| Compound | Space group | System | Functional | Result |
|---|---|---|---|---|
| Pd2AgSe4 | I41/amd | In substituting for Ag, 1 in 4 | PBEsol | N(E) within ~0.4 eV of EF 0.512 states/eV per atom |
| RbSrSb(101) surface | P4/nmm, No. 129 | 9.3 Å thick film | r²SCAN | calculated lowest direct band-gap energy E_dir 1.389 eV |